Computed values

| Crystal | Symmetry | Functional | Mean free path of electrons at 300 K in r2SCAN [nm] |
|---|---|---|---|
| ThZrB4 | P6/mmm | phonons alone in r²SCAN, at 300 K | 42.7 |
| AcTe | Fm-3m | phonons alone in r²SCAN, at 300 K | 5.1 |
| Pt2Ga3 | P-3m1 | phonons alone in r²SCAN, at 300 K | 7.8 |
| NiZn | I41/amd | phonons alone in r²SCAN, at 300 K | 13.7 |
| LaNiAl4Ge2 | R-3m | phonons alone in r²SCAN, at 300 K | 18.2 |
| LaAu5In | I-4m2 | phonons alone in r²SCAN, at 300 K | 5.5 |
| TcRuAl2 | P4/nmm | phonons alone in r²SCAN, at 300 K | 10.2 |
| CaMgAg2 | Fm-3m | phonons alone in r²SCAN, at 300 K | 7.4 |
| LiSr2PdH6 | P4/mmm | phonons alone in r²SCAN, at 300 K | 5.7 |
| Mg2Rh3Al2 | I4/mmm | phonons alone in r²SCAN, at 300 K | 74.0 |
| NaCd2 | P6/mmm | phonons alone in r²SCAN, at 300 K | 10.6 |
| Lu2Ru | I4/mmm | phonons alone in r²SCAN, at 300 K | 17.8 |